corundum (Al2O3), pair made of a substitutional Ge impurity at the Al site and a substitutional Ge impurity at the Al site (Ge_Al–Ge_Al), charge -1, spin 1/2, about C1 symmetry, nucleus: Al with 6 O at 1.82 to 1.99 Å, 2.85 Å from the atom with the most spin by r2SCAN on HSE06 geometries (remark: this charge is never the stable one; the isotropic part lacks core polarization) → isotropic hyperfine parameter a for ²⁷Al -4.84 MHz, ²⁷Al anisotropic hyperfine constant b (A∥ = a + 2b) 0.47 MHz
MgO (Fm-3m), substitutional Rh impurity at the Mg site (Rh_Mg), charge 0, spin 1/2, about D4h symmetry, nucleus: Mg with 6 O at 2.09 to 2.10 Å, 4.22 Å from the atom with the most spin, mean of 4 alike by HSE06 (remark: the isotropic part lacks core polarization) → principal value of A(²⁵Mg) with the lowest magnitude -0.63 MHz, ²⁵Mg A-tensor eigenvalue ranked second by absolute value -0.64 MHz, ²⁵Mg HFC principal component Aii (largest in magnitude) -0.93 MHz
monoclinic O2Zr, pair made of a substitutional Nb impurity at the Zr site and a substitutional Cl impurity at the O site (Nb_Zr–Cl_O), charge +1, spin 1/2, on the O site with 3 Zr at a mean 2.09 Å, about C1 symmetry, nucleus: Nb with 6 O at 2.03 to 2.20 Å and 1 Cl at 2.37 Å, part of the defect and with the most spin by DD-PBE0 on HSE06 geometries (remark: transition-metal guests' couplings missed their lab check; much of the isotropic part may be the PAW potential's error; the PAW potential put a test molecule's isotropic part far off; the orbital term is left out, and may be large) → A_iso(⁹³Nb) -233 MHz
diamond-cubic Ge, pair made of a lattice vacancy and an As substitutional (V_Ge–As_Ge), lattice parameters fixed at measured values, defect charge 0, total spin 1/2, approximate point group Cs by DD-PBE0 on HSE06 geometries (remark: probably depends on the cell's size; sensitive to the k-mesh) → total net spin on arsenic atoms 0.01 electrons, total net spin on germanium atoms 0.99 electrons